DFT results

When a bilayer of α-In2Se3-type In2Te3 (fourfold side down) in AbBcA AbBcA stacking (sites lettered from the bottom, anions in capitals) is calculated with LDA (remark: not checked against measurements; rough, as the gap is nearly or fully closed; a layer's own planes slip at some shifts, so it may keep its form only by symmetry), the energy relative to AbBcA BcCaB stacking is 141.01 meV per unit cell, the interlayer spacing between the facing atomic planes is 4.028 Å and the electrostatic potential step (vacuum above minus below) is -1478.5 mV.
When a bilayer of α-In2Se3-type Al2Te3 (fourfold side down) in AbBcA AbBcA stacking (sites lettered from the bottom, anions in capitals) is calculated with HSE06-D3(BJ) on r²SCAN+rVV10 geometries (remark: not checked against measurements; rough, as the gap is nearly or fully closed; sensitive to the layer spacing, which this method didn't relax), the energy relative to AbBcA BcCaB stacking is 152.49 meV per unit cell.